Cu1 Na1 O2 in C2/m by DFT-PBEsol -> net magnetic moment μ 0.00 Bohr magnetons per atom
monoclinic SrBiO3 by DFT-r2SCAN -> minimum anti-site pair energy 0.57 eV